Computed values

r2SCAN+rVV10 gives Hf(NMe2)4 adsorbed on bare tetragonal SrTiO3(001), SrO-ended (adsorbed as the whole molecule, 0.83 per square nanometre) (remark: not checked against measurements; the real surface's reconstruction is left out) an adsorption energy (negative if bound) of -3.00 eV.
RPBE-D3//r2SCAN+rVV10 gives AlHMe2 adsorbed on bare monoclinic ZrO2(-111) (adsorbed as the whole molecule, 0.75 per square nanometre) (remark: not checked against measurements; counts from the monomer, though the vapour can be largely dimers) an adsorption energy (negative if bound) of -2.21 eV.
r2SCAN+rVV10 gives the TMCS/Au(111) adsorption system with a bare substrate surface (adsorbed as the whole molecule, 0.86 per square nanometre) (remark: this method missed its lab check; the real surface's reconstruction is left out) an adsorption energy (negative if bound) of -0.59 eV.
RPBE//rev-vdW-DF2 predicts that AlH3 adsorbed on the Al-terminated Ni2Al3(10-11) surface (remark: the same calculation in rev-vdW-DF2 missed its lab check) has an adsorption energy (negative if bound) of -1.95 eV and a formation energy (against Al(s) and H2(g)) of -0.66 eV.
r2SCAN+rVV10 gives WF6 adsorbed on bare Ge(111), with adatoms and rest atoms (2×2) (coverage 0.60 per nm², intact) (remark: this method missed its lab check) an adsorption energy (negative if bound) of -0.64 eV.
ωB97M-V//r2SCAN+rVV10 gives SiH3(NMe2) adsorbed on fluorinated anatase TiO2(001), with 4.7 terminal F per nm² (coverage 0.78 per nm², intact) (remark: not checked against measurements; the real surface's reconstruction is left out) an adsorption energy (negative if bound) of -1.44 eV.
r2SCAN+rVV10//rev-vdW-DF2 predicts that chd adsorbed on Ru(0001) precovered with 1.3 PhEt per nm² (1.59 nm² cell, PhEt: ethylbenzene, chd: 1,3-cyclohexadiene) (remark: the same calculation in rev-vdW-DF2 missed its lab check on clean surfaces) has an adsorption energy (negative if bound) of -2.38 eV.
r2SCAN+rVV10 predicts that CH4 adsorbed on an α-cristobalite SiO2(101) slab carrying 4.9 NH2 per nm² (adsorbed as the whole molecule, 0.61 per square nanometre) (remark: not checked against measurements; the surface is metastable, as it has a lower form) has an adsorption energy (negative if bound) of -0.21 eV.
r2SCAN+rVV10//rev-vdW-DF2 gives SiCl4 on Si-precovered (15.3 nm⁻²) Ni-terminated δ-Ni2Si(100), b<a<c (lateral cell area: 1.05 nm²) (remark: the same calculation in rev-vdW-DF2 missed its lab check on clean surfaces) an adsorption energy (negative if bound) of -0.47 eV.
r2SCAN+rVV10//rev-vdW-DF2 predicts that HI on CH2CHCH2/Rh(111) at a precoverage of 3.0 CH2CHCH2/nm² (lateral cell area: 1.01 nm²) (remark: the same calculation in rev-vdW-DF2 missed its lab check on clean surfaces; an adsorbed state may be short-lived; the slab's lower magnetic state isn't used) has an adsorption energy (negative if bound) of -0.77 eV and a change in adsorption energy from the clean surface (positive if weaker) of 0.12 eV.
r2SCAN+rVV10//rev-vdW-DF2 predicts that CH3 on the Al/Co-terminated (110) surface of CoAl at an initial Al(CH3) coverage of 6.6 nm⁻² (lateral cell area: 0.91 nm²) (remark: the same calculation in rev-vdW-DF2 missed its lab check on clean surfaces; the layer rearranges into a higher form than its reference, and a lower one may exist; the slab's lower magnetic state isn't used) has an adsorption energy (negative if bound) of -1.36 eV and a change in adsorption energy from the clean surface (positive if weaker) of 0.96 eV.
r2SCAN+rVV10 gives SiHMe3 adsorbed on bare θ-TaN(0001), ending in Ta (coverage 1.12 per nm², intact) (remark: this method missed its lab check; the surface is metastable, as it has a lower form; at best metastable, as a reacted form is lower in r2SCAN+rVV10) an adsorption energy (negative if bound) of -1.01 eV.
HSE06-D3//r2SCAN+rVV10 predicts that H2 on aminated monoclinic HfO2(001) bearing 3.8 nm⁻² bridging NH2 and 3.8 nm⁻² bridging OH (adsorbed as the whole molecule, 0.95 per square nanometre) (remark: not checked against measurements; the surface is metastable, as it has a lower form) has an adsorption energy (negative if bound) of -0.14 eV.
rev-vdW-DF2 gives N(CH3)2-precovered (3.0 nm⁻²), Si-terminated Mo3Si(110) with adsorbed MoCl5 (lateral cell area: 1.35 nm²) (remark: this method missed its lab check on clean surfaces; the layer rearranges into a higher form than its reference, and a lower one may exist) an adsorption energy (negative if bound) of -3.13 eV.
r2SCAN+rVV10//rev-vdW-DF2 gives SiH3Cl on the Si-terminated (112) surface of tetragonal MoSi2 bearing 4.0 PF3 species per nm² (lateral cell area: 1.24 nm²) (remark: the same calculation in rev-vdW-DF2 missed its lab check on clean surfaces; an adsorbed state may be short-lived; the layer has a lower arrangement that the search missed; the search may have missed a lower arrangement of the layer) an adsorption energy (negative if bound) of -0.45 eV and a change in adsorption energy from the clean surface (positive if weaker) of -0.11 eV.
ωB97M-V//r2SCAN+rVV10 gives F2 adsorbed on the hydroxylated bixbyite In2O3 (111) surface (3.4 bridging OH nm⁻²) (adsorbed as the whole molecule, 0.56 per square nanometre) (remark: not checked against measurements; partly dissociated, with a bond stretched by over 18%; at best metastable, as a reacted form is lower in r2SCAN+rVV10) an adsorption energy (negative if bound) of 0.33 eV.